When orthorhombic WRu3 in Imm2 is calculated with r²SCAN, the W-5d N(EF) per eV per W atom is 0.77 and the Ru-4d N(EF) per eV per Ru atom is 0.69.

When Ca2Mn2Si4O11(OH)4·2H2O in C2 is calculated with HSE, the theoretical E_gap is 3.18 eV.